Simulation summary

r2SCAN+rVV10 gives the cubic TmAu(100)/orthorhombic SrBi2Ta2O9(100) interface a shortest interatomic distance across the interface of 2.05 Å and an interfacial dipole energy of -1.63 eV.
r2SCAN+rVV10 predicts that the fcc Ag(111)/tetragonal BaAu2O4(110) interface has a shortest interatomic distance across the interface of 2.15 Å and an interfacial dipole energy of -0.886 eV.
r2SCAN+rVV10 predicts that the tetragonal TaO2(100)/rhombohedral GaF3(0001) interface has a shortest interatomic distance across the interface of 1.94 Å and an interfacial dipole energy of -1.87 eV.
r2SCAN+rVV10 predicts that Fm-3m Au(111) on Pnma MgB4(100) has a shortest interatomic distance across the interface of 2.31 Å and an interfacial dipole energy of 1.19 eV.
r2SCAN+rVV10 predicts that Fm-3m Pt(111) on P63/mmc Zr2N2S(0001) has a shortest interatomic distance across the interface of 2.07 Å and an interfacial dipole energy of 1.40 eV.
r2SCAN+rVV10 predicts that Im-3m Nb(110) on P31c Si3N4(10-10) has a shortest interatomic distance across the interface of 2.15 Å and an interfacial dipole energy of -1.16 eV.
r2SCAN+rVV10 predicts that the tetragonal CaMoO4(001)/kesterite Cu2ZnSnS4(100) interface has a shortest interatomic distance across the interface of 1.94 Å.
r2SCAN+rVV10 gives Fm-3m TiN(100) on Immm Rb2PtS2(011) a shortest interatomic distance across the interface of 2.90 Å and an interfacial dipole energy of 1.40 eV.
r2SCAN+rVV10 predicts that the hexagonal Ru7B3(0001)/trigonal AgScSe2(0001) interface, lattice match 3 has a shortest interatomic distance across the interface of 2.39 Å and an interfacial dipole energy of 1.26 eV.
r2SCAN+rVV10 predicts that the tetragonal CoGa3(001)/hexagonal CdS(10-10) interface has a shortest interatomic distance across the interface of 2.31 Å and an interfacial dipole energy of 0.0157 eV.
r2SCAN+rVV10 predicts that the cubic PdCu3(100)/rhombohedral MgCN2(01-12) interface has a shortest interatomic distance across the interface of 2.09 Å and an interfacial dipole energy of 1.07 eV.
r2SCAN+rVV10 predicts that the hexagonal NbSe2(0001)/ferroelectric orthorhombic ZrO2(110) interface has a shortest interatomic distance across the interface of 2.76 Å and an interfacial dipole energy of 0.242 eV.
r2SCAN+rVV10 predicts that Fdd2 Au2O3(010) on R-3c InF3(01-12) has a shortest interatomic distance across the interface of 2.01 Å and an interfacial dipole energy of -0.597 eV.
r2SCAN+rVV10 gives the fcc Au(100)/monoclinic Ba2ZnO3(001) interface, lattice match 2 a shortest interatomic distance across the interface of 2.19 Å and an interfacial dipole energy of 2.13 eV.
r2SCAN+rVV10 predicts that the fcc Pt(111)/loellingite FeAs2(010) interface, lattice match 4 has a shortest interatomic distance across the interface of 2.31 Å and an interfacial dipole energy of 0.805 eV.
r2SCAN+rVV10 predicts that the WC-type MoP(0001)/cubic SrMnO3(111) interface has a shortest interatomic distance across the interface of 1.98 Å and an interfacial dipole energy of 0.478 eV.
r2SCAN+rVV10 predicts that the fluorite-type PrH2(111)/trigonal MgBr2(0001) interface has a shortest interatomic distance across the interface of 3.30 Å and an interfacial dipole energy of 0.590 eV.
r2SCAN+rVV10 predicts that the B2 YAg(111)/cubic Si(111) interface has a shortest interatomic distance across the interface of 2.77 Å and an interfacial dipole energy of -1.79 eV.
r2SCAN+rVV10 predicts that the hexagonal KSnAs(10-10)/cubic InP(100) interface has a shortest interatomic distance across the interface of 2.64 Å.
r2SCAN+rVV10 gives the cubic LaRh2(110)/antiperovskite Sr3BiN(110) interface a shortest interatomic distance across the interface of 2.01 Å and an interfacial dipole energy of 2.33 eV.
r2SCAN+rVV10 gives the fcc Pt(111)/cubic Cs2TeCl6(111) interface a shortest interatomic distance across the interface of 2.52 Å and an interfacial dipole energy of 1.53 eV.
r2SCAN+rVV10 predicts that the tetragonal CsN3(110)/cubic Si(111) interface, lattice match 2 has a shortest interatomic distance across the interface of 3.82 Å.
r2SCAN+rVV10 gives P63/mmc Nb2AlC(0001) on I-42m Cu2ZnGeSe4(101) a shortest interatomic distance across the interface of 2.51 Å and an interfacial dipole energy of -0.0346 eV.
r2SCAN+rVV10 gives the cubic TaC(100)/hexagonal WS2(0001) interface a shortest interatomic distance across the interface of 2.89 Å and an interfacial dipole energy of -0.620 eV.
r2SCAN+rVV10 predicts that the cubic RuAl(100)/orthorhombic PbCl2(001) interface, lattice match 4 has a shortest interatomic distance across the interface of 2.37 Å and an interfacial dipole energy of 0.139 eV.
r2SCAN+rVV10 predicts that the fcc Al(111)/monoclinic SrGeO3(11-1) interface, lattice match 2 has a shortest interatomic distance across the interface of 1.84 Å and an interfacial dipole energy of 0.999 eV.
r2SCAN+rVV10 predicts that the cubic SrTl(110)/tetragonal CdSiAs2(110) interface has a shortest interatomic distance across the interface of 2.95 Å and an interfacial dipole energy of -1.42 eV.
r2SCAN+rVV10 gives the orthorhombic YGe3(021)/cubic SiGe(110) interface a shortest interatomic distance across the interface of 2.36 Å and an interfacial dipole energy of -0.0333 eV.
r2SCAN+rVV10 predicts that Fddd TiGe2(001) on Fm-3m CaSe(100) has a shortest interatomic distance across the interface of 2.70 Å and an interfacial dipole energy of 1.14 eV.
r2SCAN+rVV10 predicts that the tetragonal CuAl2(101)/trirutile Bi2MgO6(100) interface has a shortest interatomic distance across the interface of 1.73 Å and an interfacial dipole energy of -0.178 eV.
r2SCAN+rVV10 predicts that the rutile IrO2(110)/cubic BaSnO3(100) interface has a shortest interatomic distance across the interface of 1.98 Å and an interfacial dipole energy of 1.51 eV.
r2SCAN+rVV10 predicts that the cubic ZrIr3(100)/orthorhombic PbZrO3(100) interface has a shortest interatomic distance across the interface of 2.13 Å and an interfacial dipole energy of 1.09 eV.